Computed values

Compound, Functional, Remark, Result
reaction TiF₄* + H* → TiF₃* + HF* on Si-terminated C54-TiSi₂(111), rev-vdW-DF2, "the saddle is only one stage's, and another may be higher; DFT didn't follow the whole path", breaking Ti-F bond distance at the TS 2.07 angstrom; F-H separation at the saddle point for the nascent bond 1.16 angstrom; magnitude of the imaginary frequency at the transition state in the rigid-slab approximation 647 cm-1; q_Bader(ads) at the TS -0.10 e; E_ZPE(TS) − E_ZPE(IS) -0.09 eV
TiF₂* -> TiF* + F* on γ-TiAl(110) with Al termination, rev-vdW-DF2, -, breaking Ti-F bond distance at the TS 3.13 angstrom; magnitude of the imaginary frequency at the transition state in the rigid-slab approximation 146 cm-1; q_Bader(ads) at the TS -1.08 e; E_ZPE(TS) − E_ZPE(IS) -0.02 eV
*TiHNF → *TiHN + *F on the N/Ti-terminated TiN(100) facet, rev-vdW-DF2, -, breaking Ti-F bond distance at the TS 3.52 angstrom; magnitude of the imaginary frequency at the transition state in the rigid-slab approximation 145 cm-1; q_Bader(ads) at the TS -0.99 e; E_ZPE(TS) − E_ZPE(IS) -0.02 eV
TiF₄_ads → TiF₃_ads + F_ads on aluminum-terminated Al₃Ti(110), rev-vdW-DF2, -, breaking Ti-F bond distance at the TS 3.08 angstrom; magnitude of the imaginary frequency at the transition state in the rigid-slab approximation 154 cm-1; q_Bader(ads) at the TS -2.32 e; E_ZPE(TS) − E_ZPE(IS) -0.04 eV